Computed values

DFT-HSE06 run on FeTeSe (space group No. 31) finished: theoretical electronic band gap = 1.4 eV
DFT-r2SCAN run on WTiO4 (space group No. 31), (001) in-plane biaxial strain of -2% finished: unit-cell edge length a = 2.798 Å, b = 9.359 Å, cell length c = 4.892 Å, density ρ = 7.666 g/cm³, mean nearest-neighbour distance = 1.934 Å, minimum first-shell coordination distance d_min of Ti = 1.885 Å